DFT results

[TASK on r2SCAN+rVV10 geometries] 2H-phase MoS2 (P63/mmc) with 1.56% Br-for-S substitution (dopant concentration 5.8×10²⁰ cm⁻³), bulk layered crystal, periodic array of neutral dopants, at the undoped r2SCAN+rVV10 lattice, site symmetry m, no spin-orbit coupling (remark: not checked against measurements; the band edge that is followed isn't the host's outermost in this method): theoretical host bandgap before doping = 1.225 eV
[LAK on r2SCAN geometries] Al:CdS in the wurtzite (P6₃mc) structure at [Al] = 5.5×10²⁰ cm⁻³, i.e. 2.78% of the Cd sites, periodic array of neutral dopants, at the undoped r2SCAN+rVV10 lattice, no spin-orbit coupling (remark: not checked against measurements): theoretical host bandgap before doping = 2.002 eV
[TASK on r2SCAN geometries] crystalline Si3Ge (P-4m2) with 7.5×10²⁰ cm⁻³ of Pb impurities at 2.08% Si-site occupancy, ordered alloy, periodic array of neutral dopants, site beside 2 Si and 2 Ge, at the undoped r2SCAN lattice, site symmetry mm2, no spin-orbit coupling (remark: not checked against measurements): theoretical host bandgap before doping = 0.757 eV
[LAK on r2SCAN geometries] Br-doped ZnO (P63mc, 1.39% of O sites substituted, 5.9×10²⁰ cm⁻³), periodic array of neutral dopants, at the undoped r2SCAN lattice, no spin-orbit coupling (remark: not checked against measurements): theoretical host bandgap before doping = 1.463 eV